Computed values

TiZrHf₂S₄Se₄ in P1 was studied in r2SCAN+D3(BJ), where its directionally averaged hole effective mass (harmonic mean) equals 0.281 mₑ and its maximum phonon frequency at Γ (simulation cell) equals 321.6 1/cm. Measurements on WSe2 (hexagonal, P63/mmc) find a density of 9.2 g/cm³ (298 K). 3R-WSe2 in R3m was studied in r2SCAN+rVV10, where its D_calc equals 9.130 g cm⁻³, its mean nearest-neighbour (NN) spacing equals 2.531 Å, its unit-cell parameter a equals 3.302 Å, its c lattice constant equals 19.75 Å and its avg. NN distance at the Se site (3 neighbors) equals 2.531 Å.